compound	case	method	remark	energy relative to 0.667 rutile TiO2 + 0.333 rutile SnO2 [meV per formula unit]
a (100) superlattice of rutile TiO2 and SnO2	2 and 1 cation planes in turn, stress-free	DFT-LDA	not checked against measurements; the rutile cell can't hold a distortion that may lower it	60.1